DFT results

| Compound | Symmetry | Method | Result | experiment |
|---|---|---|---|---|
| alpha-Ga2O3 | R-3c, no. 167 | r2SCAN+U | density 6.46 g/cm³; energy above competing phases 18 meV/atom | density 6.4666 g/cm³ (α, corundum) |
| hexagonal BaSn2 | P63/mmc, no. 194 | r²SCAN | density 6.50 g/cm³; energy above competing phases 128 meV/atom; cohesive energy 3.42 eV/atom; states at Fermi level 0.39 per eV per atom | - |